Computed values

compound; space group; case; functional; remark; result
rhombohedral CuInSe2; R-3m; -; HSE06; -; "density of electronic states g(E) within roughly 0.2 eV on either side of the Fermi level 0.273 states/eV per atom; avg. Fermi velocity v_F 3.858 10⁵ m/s"
Ge3Si4C3; R3m; +4.5% uniaxial strain along [11-20]; GFN1-xTB (tight binding); -; density of electronic states g(E) within roughly 0.2 eV on either side of the Fermi level 0.079 states/eV per atom
orthorhombic W3B4; Immm; -; r2SCAN-L; -; density of electronic states g(E) within roughly 0.2 eV on either side of the Fermi level 0.379 states/eV per atom
rhombohedral Zr2VFe3; R-3m; spins parallel; PBEsol; -; "density of electronic states g(E) within roughly 0.2 eV on either side of the Fermi level 0.991 states/eV per atom; spin polarization near the Fermi level -24.53 %; largest local magnetic moment (spin contribution) 0.842 μ_B"
MoOs3; Pmmn; +1.5% biaxial strain in the (100) plane, other dimensions held; HSE12s; -; "density of electronic states g(E) within roughly 0.2 eV on either side of the Fermi level 0.656 states/eV per atom; E_strain 18.68 meV/atom; average in-plane stress (tensile positive) 13.57 GPa"
tetragonal HfZr4N5; I4/mmm; +0.75% biaxial strain in the (110) plane; LDA (VWN); -; density of electronic states g(E) within roughly 0.2 eV on either side of the Fermi level 0.332 states/eV per atom
tetragonal Ge2Hg2STe3; P4/mmm; on the lattice of Ge2Sn2STe3; LDA; -; density of electronic states g(E) within roughly 0.2 eV on either side of the Fermi level 0.303 states/eV per atom
tetragonal MnCoNbSi2; I-4m2; -; r2SCAN; not the ground state; "density of electronic states g(E) within roughly 0.2 eV on either side of the Fermi level 0.528 states/eV per atom; spin polarization near the Fermi level -24.56 %; largest local magnetic moment (spin contribution) 3.098 μ_B"
TaSSe; -; sheet, +3% uniaxial strain along a shortest lattice vector; r2SCAN+rVV10; -; "density of electronic states g(E) within roughly 0.2 eV on either side of the Fermi level 0.787 states/eV per atom; E_strain 9.053 meV/atom; uniaxial membrane stress (negative in compression) 2.855 N/m"
orthorhombic Ti3Rh2Cu2Al; Pmm2; -; r2SCAN; -; density of electronic states g(E) within roughly 0.2 eV on either side of the Fermi level 0.835 states/eV per atom
tetragonal Sr2Rh4NiP3; P-4m2; -1% biaxial strain in the (100) plane; PBEsol; -; "density of electronic states g(E) within roughly 0.2 eV on either side of the Fermi level 0.730 states/eV per atom; spin polarization near the Fermi level 0.08 %; largest local magnetic moment (spin contribution) 0.203 μ_B; E_strain 2.302 meV/atom; average in-plane stress (tensile positive) -2.186 GPa"
tetragonal LaTa2Ge2; I4/mmm; -; PBEsol; -; density of electronic states g(E) within roughly 0.2 eV on either side of the Fermi level 0.334 states/eV per atom